Simulation summary

Calculations on Y6Co3Ni (Cm) with DFT-r2SCAN yield a largest atomic magnetic moment of 1.40 Bohr magnetons, a magnetisation μ0M of 0.00 T, an unsigned degree of spin polarisation at EF of 0.00 % and an energetic preference for ferromagnetism over the lowest-lying alternative ordering of -30 meV per magnetic atom.